Simulation summary

When β-boric oxide (temperature: 300) is calculated with r2SCAN, the lattice thermal conductivity along [001] at 300 K obtained by solving the BTE with r2SCAN force constants is 113.21 W/(m·K). Measurements on B2O3 (amorphous) find a thermal conductivity of 0.58 W/(m K) (300 K).